{"compound": "orthorhombic Al3Pd", "space_group": "Pnma, No. 62", "system": "(100) slab, 13.4 Å film", "method": "r2SCAN+D3(BJ)", "work function [eV]": 4.11}